Relaxed structures from a DFT study of HfCp(NMe2)3 adsorbed on bare wurtzite ZnO(10-10)

They can include metastable forms and reference structures, such as a clean host or a free molecule. Learned potentials proposed many of the starting structures, and made any amorphous part.

A slab (C11H23HfN3O88Zn88), relaxed in r2SCAN+rVV10 with the first 88 atoms held:
214
Lattice="14.2002 0 0 -4.99 12.9838 0 0 0 33" pbc="T T F"
O 3.46 1.016 5
O 9.461 2.196 5
O 1.262 3.377 5
O 7.263 4.557 5
O -0.936 5.737 5
O 5.065 6.918 5
O 11.066 8.098 5
O 2.867 9.278 5
O 8.868 10.459 5
O 0.668 11.639 5
O 6.67 12.819 5
Zn 12.986 1.065 5.344
Zn 4.787 2.246 5.344
Zn 10.788 3.426 5.344
Zn 2.588 4.606 5.344
Zn 8.589 5.787 5.344
Zn 0.39 6.967 5.344
Zn 6.391 8.148 5.344
Zn -1.808 9.328 5.344
Zn 4.193 10.508 5.344
Zn -4.006 11.688 5.344
Zn 1.995 12.869 5.344
Zn 10.117 0.603 5.815
Zn 1.917 1.783 5.815
Zn 7.918 2.964 5.815
Zn -0.281 4.144 5.815
Zn 5.72 5.324 5.815
Zn -2.479 6.505 5.815
Zn 3.522 7.685 5.815
Zn 9.523 8.865 5.815
Zn 1.324 10.046 5.815
Zn 7.325 11.226 5.815
Zn -0.875 12.406 5.815
O 0.483 0.443 5.964
O 6.484 1.623 5.964
O 12.485 2.803 5.964
O 4.286 3.984 5.964
O 10.287 5.164 5.964
O 2.088 6.344 5.964
O 8.089 7.525 5.964
O -0.11 8.705 5.964
O 5.891 9.885 5.964
O -2.308 11.066 5.964
O 3.693 12.246 5.964
O 10.58 1.04 7.765
O 2.381 2.22 7.765
O 8.382 3.401 7.765
O 0.182 4.581 7.765
O 6.184 5.761 7.765
O -2.016 6.942 7.765
O 3.985 8.122 7.765
O 9.986 9.303 7.765
O 1.787 10.483 7.765
O 7.788 11.663 7.765
O -0.411 12.844 7.765
Zn 0.013 0.011 7.878
Zn 6.014 1.191 7.878
Zn 12.015 2.372 7.878
Zn 3.816 3.552 7.878
Zn 9.817 4.732 7.878
Zn 1.617 5.912 7.878
Zn 7.619 7.093 7.878
Zn -0.581 8.273 7.878
Zn 5.42 9.454 7.878
Zn -2.779 10.634 7.878
Zn 3.222 11.814 7.878
Zn 3.03 0.621 8.675
Zn 9.03 1.801 8.675
Zn 0.831 2.982 8.675
Zn 6.832 4.162 8.675
Zn -1.367 5.343 8.675
Zn 4.634 6.523 8.675
Zn 10.635 7.703 8.675
Zn 2.436 8.883 8.675
Zn 8.437 10.064 8.675
Zn 0.238 11.244 8.675
Zn 6.239 12.425 8.675
O 7.588 0.453 8.758
O -0.611 1.634 8.758
O 5.39 2.814 8.758
O 11.391 3.994 8.758
O 3.191 5.175 8.758
O 9.192 6.355 8.758
O 0.993 7.535 8.758
O 6.994 8.716 8.758
O -1.205 9.896 8.758
O 4.796 11.076 8.758
O -3.403 12.257 8.758
O 7.3 4.609 10.54
O 3.482 1.032 10.552
Zn 13.127 1.205 10.644
O 9.471 2.247 10.561
Zn 4.886 2.397 10.587
O 1.315 3.368 10.575
Zn 10.931 3.571 10.641
O -0.897 5.742 10.568
Zn 8.734 5.957 10.644
O 5.1 6.94 10.565
Zn 0.552 7.086 10.648
O -3.113 8.104 10.565
Zn 6.529 8.311 10.649
O 2.899 9.319 10.557
Zn -1.656 9.436 10.638
O 8.869 10.493 10.564
O 0.672 11.659 10.559
Zn -3.88 11.833 10.637
O 6.656 12.867 10.579
Zn 2.136 12.967 10.59
Zn 2.749 4.724 10.652
Zn 4.335 10.679 10.654
O 6.527 1.671 11.369
Zn -0.263 4.111 11.446
Zn -2.481 6.479 11.442
Zn 3.524 7.689 11.425
Zn 1.313 10.042 11.433
Zn -0.962 12.36 11.418
Zn 10.075 0.647 11.478
Zn 1.943 1.746 11.524
Zn 7.944 3.038 11.502
Zn 5.748 5.313 11.464
Zn 9.535 8.888 11.451
O -2.356 11.014 11.533
Zn 7.315 11.257 11.46
O 0.473 0.445 11.552
O 12.474 2.804 11.558
O 4.312 3.966 11.579
O 10.269 5.165 11.559
O 2.11 6.332 11.563
O 8.088 7.56 11.556
O -0.101 8.69 11.557
O 5.879 9.917 11.57
O 3.655 12.274 11.594
Zn 5.934 1.155 13.079
O 6.183 5.738 13.348
O 3.978 8.154 13.346
O 1.797 10.494 13.343
O -0.422 12.794 13.263
O 10.462 1.068 13.399
O 2.463 2.181 13.396
O 8.276 3.433 13.402
O 0.209 4.539 13.368
O -2.015 6.912 13.357
O 9.994 9.328 13.371
O 7.798 11.694 13.381
Zn 0.103 0.015 13.523
Zn 11.994 2.348 13.495
Zn 3.918 3.492 13.498
Zn 9.774 4.728 13.5
Zn 1.666 5.857 13.515
Zn 7.594 7.109 13.484
Zn -0.575 8.243 13.507
Zn 5.391 9.521 13.521
Zn -2.763 10.693 13.519
Zn 3.184 11.888 13.513
Zn -1.505 5.158 13.944
Zn 4.5 6.421 13.922
Zn 2.26 8.742 13.946
Zn 0.073 11.091 13.945
Zn 0.749 2.785 13.97
Zn 10.488 7.57 13.953
Zn 8.278 9.928 13.96
Zn 6.105 12.337 13.981
O 13.557 1.608 14.296
Zn 8.916 1.818 14.298
O 5.523 2.611 14.335
O 11.337 3.96 14.291
O 3.252 5.101 14.305
O 9.149 6.351 14.306
O 0.985 7.465 14.304
O 6.934 8.712 14.314
O -1.23 9.844 14.315
O 4.731 11.136 14.333
O -3.311 12.32 14.307
O 7.274 0.466 14.36
Zn 3.128 0.568 14.431
Zn 6.789 4.205 14.424
H 5.011 4.811 15.807
H 1.998 11.136 15.766
Hf 6.358 1.44 15.952
H 3.395 3.166 15.966
N 3.978 1.121 16.21
N 8.616 1.903 16.258
H 4.092 12.808 16.335
H 2.061 2.066 16.385
H 8.72 4.017 16.401
C 5.935 4.647 16.362
H 6.917 6.65 16.38
C 3.131 2.282 16.55
H 10.282 3.201 16.46
H 10.466 0.912 16.603
C 9.389 0.765 16.79
C 9.234 3.13 16.776
C 1.793 11.322 16.824
C 6.739 5.701 16.873
H -0.91 12.093 16.889
N 1.554 12.721 17.043
H -2.525 12.806 16.974
C 3.535 0.028 17.104
H 0.944 10.69 17.13
C 6.003 3.557 17.337
H 2.674 10.97 17.383
H 5.15 2.907 17.528
H 3.214 2.546 17.615
H 9.268 0.679 17.878
H 9.201 3.159 17.869
C 7.288 5.297 18.09
H 3.694 0.287 18.159
C 6.816 4.014 18.391
C 6.442 0.055 18.453
H 6.259 1.13 18.608
H 7.993 5.863 18.682
H 0.631 12.505 18.952
H 2.382 12.8 18.987
H 7.058 3.453 19.285
